DFT results

We ran rev-vdW-DF2 on PtCl2(CO) adsorbed on Si-terminated PtSi(011) (axes b < a < c) and found that its shortest interfacial Pt–Si bond, adsorbate Pt to surface Si is 2.36 Å, its shortest interfacial Cl–Si bond, adsorbate Cl to surface Si is 2.19 Å, its Pt–C bond distance in the adsorbate is 1.82 Å, its C–O bond distance in the adsorbate is 1.15 Å and its r_max(Pt–Cl), adsorbate-internal bonds is 2.48 Å.